Simulation summary

PbLaCoRuO<sub>6</sub> [Pc]
functional: r2SCAN
shear modulus μ: 51 GPa
elastic modulus: 138 GPa

In(SeO<sub>3</sub>)Cl [Pnma]
functional: r²SCAN+rVV10
cell volume per atom: 16.5 Å³/atom

CuNbO<sub>3</sub> [C2/m]
functional: r²SCAN+U
crystallographic density D<sub>x</sub>: 4.94 g/cm³
energy relative to competing phases: 23 meV atom⁻¹

Sc<sub>6</sub>HfZr<sub>6</sub>TaN<sub>16</sub> [R-3m]
functional: r2SCAN
energy width of the hyperbolic regime: 0.00 eV
CIE 1976 a,b chroma: 21
L* value: 48
a* (redness/greenness): -1
b* color value (+ yellow, − blue): -20
minimum plasma energy over polarizations: 3.75 eV

Ba2Sr(BO3)2 [C2/c], (100) surface
functional: r2SCAN
surface energy γ: 0.61 J/m^2

HfMnCo4 [F-43m]
functional: phonons alone in PBEsol, with the spins held in order, at 300 K
phonon-limited electrical resistivity at room temperature: 27.53 uOhm cm
mean free path of conduction electrons at room temperature limited by lattice vibrations alone: 8.5 nm

Ga<sub>5</sub>Sb<sub>4</sub>P [I-4]
functional: HSE06
calculated minimum vertical gap between the valence and conduction bands: 1.07 eV

Lu<sub>2</sub>CO [P4/mmm]
functional: r2SCAN
v<sub>F</sub> (rms): 7.04 10⁵ m/s
plasma frequency for light polarized along a: 2.86 eV
b-axis plasma energy ħω_p: 2.86 eV
plasma energy along the c direction: 2.85 eV

MgSi(BO<sub>3</sub>)<sub>2</sub> [R-3]
functional: HSE06
calculated minimum vertical gap between the valence and conduction bands: 8.05 eV

BaRu<sub>2</sub>O<sub>8</sub> [C2/m]
functional: r2SCAN
crystallographic density D<sub>x</sub>: 4.31 g/cm³
energy relative to competing phases: 100 meV atom⁻¹
cohesive energy: 4.66 eV atom⁻¹
density of states at the Fermi level: 0.57 per eV per atom

CdMnIn<sub>4</sub>O<sub>8</sub> [F-43m]
functional: r²SCANh
cell volume per atom: 13.4 Å³/atom

Zr<sub>7</sub>TaN<sub>8</sub> [P-6m2]
functional: linear response in r²SCAN
dimensionless e-ph coupling constant: 0.54

YCuSi2 [Cmcm]
functional: r²SCAN+rVV10
E<sub>form</sub>: -0.64 eV atom⁻¹

MgInSb [P4/nmm]
functional: r²SCAN+rVV10
magnetization M: 0.00 μ_B/atom

In<sub>4</sub>Te<sub>7</sub>Se<sub>3</sub> [Pm]
functional: r²SCAN+rVV10
calculated minimum vertical gap between the valence and conduction bands: 1.03 eV

BaLaGa<sub>3</sub>O<sub>7</sub> [Cmm2]
functional: r2SCAN
compression modulus: 105 GPa